{"compound": "gallium aluminum nitride (GaAlN2)", "space_group": "P3m1", "system": "Cr-on-Ga substitution", "method": "hybrid DFT (HSE06)", "transition level ε(+/0) measured from the VBM [eV]": 2.32, "transition level ε(+/0) measured down from the CBM [eV]": 1.89, "transition level ε(0/-) measured from the VBM [eV]": 3.45, "transition level ε(0/-) measured down from the CBM [eV]": 0.76}
{"compound": "alpha-PbO", "space_group": "P4/nmm", "system": "native Pb interstitial", "method": "hybrid DFT (HSE06)", "transition level ε(2+/+) measured from the VBM [eV]": 1.43, "transition level ε(2+/+) measured down from the CBM [eV]": 0.53, "transition level ε(+/0) measured from the VBM [eV]": 1.45, "transition level ε(+/0) measured down from the CBM [eV]": 0.51, "transition level ε(0/-) measured from the VBM [eV]": 1.81, "transition level ε(0/-) measured down from the CBM [eV]": 0.15}